With DFT (LDA), we obtain for Cl substituting for O in cinnabar-type mercury monoxide (under -0.75% of biaxial strain in the (0001) plane, 1 in 12) (remark: doubtful: it includes the strain energy of another functional's geometry) a ΔE_sub of 0.9 eV.
With SevenNet-l3i5 (machine-learned potential), we obtain for Mn substituting for Co (next to 4 Co, 4 Ni and 4 Pt) in FeCo3PtNi3 in P-4m2 (1 in 12) a ΔE_sub of -0.2 eV.
With PET-MAD-S 1.6 (machine-learned potential), we obtain for Zr substituting for Ta in TaMo in Pm-3m (1 in 16) a ΔE_sub of 0.6 eV.
With DFT-r2SCAN, we obtain for Ni substituting for Ti in tausonite (strontium titanium trioxide) (1 in 8) (remark: doubtful: it includes the strain energy of another functional's geometry) a ΔE_sub of 8.4 eV.
Calculations on Br substituting for O (site 1 of 4) in Lu2TaNbO8 in P2 (1 in 16) with MACE-MPA-0 (machine-learned potential) yield a ΔE_sub of 4.7 eV.
Calculations on Ga substituting for Zn (site 5 of 5) in Mg2Zn5O7 in R3m (1 in 15) with PET-OMat-S (machine-learned potential) yield a ΔE_sub of 0.0 eV.
Calculations on Zn substituting for Li in Li2FeCoO4 in R-3m (1 in 8) with DFT-PBEsol yield a ΔE_sub of 2.7 eV.
Calculations on Au substituting for Ag in LaAgPbSb in P4/nmm (1 in 8) with DFT-PBE yield a ΔE_sub of -0.4 eV.
With PET-OMAD-S (machine-learned potential), we obtain for Cd substituting for In (next to 1 S and 3 Te) in In2Te2S in Cm (1 in 12) a ΔE_sub of 0.1 eV.
Calculations on Mo substituting for Zr in MgCu2-type ZrV2 (1 in 8) with PET-MAD-S 1.6 (machine-learned potential) yield a ΔE_sub of -0.1 eV.
With DFT-PBEsol, we obtain for Sb substituting for Si in tantalum disilicide (TaSi2) in P3112 (1 in 18) a ΔE_sub of 1.8 eV.
Calculations on Br substituting for Te (site 3 of 5) in ordered Sb2S0.5Te2.5 in P1 (1 in 15) with PET-OMAD-S+D3(BJ) (machine-learned potential) yield a ΔE_sub of -0.5 eV.
With DFT-PBE, we obtain for Cd substituting for Al (site 1 of 2) in zinc aluminum selenide (ZnAl2Se4) in I-4 (1 in 10) a ΔE_sub of 2.1 eV.
Calculations on La substituting for Y in YAg2 in I4/mmm (1 in 9) with PET-OMat-S (machine-learned potential) yield a ΔE_sub of 0.4 eV.
Calculations on In substituting for Sn in ThCoSn in P-62m (1 in 9) with DFT (LDA) (remark: doubtful: it includes the strain energy of another functional's geometry) yield a ΔE_sub of 0.4 eV.
With DFT-r2SCAN, we obtain for Ta substituting for Nb in rock-salt NbC in Fm-3m (1 in 16) a ΔE_sub of -0.1 eV.
With DFT-PBE, we obtain for Te substituting for S in RbYOS in Pmm2 (1 in 8) (remark: doubtful: it includes the strain energy of another functional's geometry) a ΔE_sub of 1.2 eV.
With PET-OMat-S (machine-learned potential), we obtain for Cu substituting for Pt (site 3 of 4) in Pt2PbO4 in P-1 (1 in 8) a ΔE_sub of 0.0 eV.
Calculations on Ti substituting for Hf in BaHfAl4 in F-43m (1 in 4) with PET-OMat-S (machine-learned potential) yield a ΔE_sub of 0.3 eV.
With LAK, we obtain for Sb substituting for Sn in kesterite copper zinc tin sulphide (1 in 4) (remark: doubtful: it includes the strain energy of another functional's geometry) a ΔE_sub of 1.5 eV.
Calculations on Pb substituting for Sb in ullmannite-type PdSbS in P213 (1 in 8) with DFT-PBEsol (remark: doubtful: it includes the strain energy of another functional's geometry) yield a ΔE_sub of 0.1 eV.
With PBEsol+D3, we obtain for Al substituting for Sn in CdSnF6 in R-3 (1 in 4) (remark: doubtful: it includes the strain energy of another functional's geometry) a ΔE_sub of -1.2 eV.
Calculations on In substituting for Si (site 4 of 9) in ordered Ge0.5Si4.5C in Cm (1 in 18) with r²SCAN+SOC (remark: doubtful: it includes the strain energy of another functional's geometry) yield a ΔE_sub of 1.5 eV.
With DFT-PBE, we obtain for Cu substituting for Mn (12-fold site) in Mg2Mn2N in Cmmm (1 in 12) a ΔE_sub of -1.2 eV.